* homogeneous gas reaction in which RhH(CO)3 oxidatively adds GeH4 to afford RhH2(GeH3)(CO)3: PBE0-D3(BJ)//ωB97X-D3(BJ) (remark: the same calculation in ωB97M-V missed its lab check on transition metals' reaction enthalpies) reaction enthalpy at 298 K -61.3 kJ/mol
* diamond(100)-(2×1), with one H on each dimer atom, after replacing 1.0 H per nm² by Br, removal of one surface atom as CBr(g), surface area of 1.01 nm² per cell: RPBE//r²SCAN+rVV10 (remark: not checked against measurements; an upper bound) removal energy (at the easiest site found, with any ligands taken from the surface) 8.17 eV
* monoclinic hafnium oxide (space group P2_1/c, no. 14), nearest-neighbor C_O–S_O pair, most stable geometry for each charge state: DD-r²SCAN (remark: its two charges lie on unlike sites or axes; not checked against measurements) transition level above valence band (0/-2) 4.30 eV, pressure coefficient of the transition level's height above the valence band (0/-2) 22 meV/GPa, pressure coefficient of the transition level's depth below the conduction band (0/-2) -15 meV/GPa
* an intermediate of the gas-phase ligand exchange MoHCl3 + AlH3 → MoH2Cl2 + AlH2Cl, triplet, with both the old and the new bonds: ωB97X-D3(BJ) entropy at 298 K and 1 bar relative to the separated reactants -140.2 J/(mol K), Mo-Al distance (additional bond between the two reactants) 2.91 Å, Mo-Al Mayer bond order (additional bond between the two reactants) 0.27, total Hirshfeld charge on the first reactant's atoms 0.05 e, net spin population on the first reactant's atoms 1.95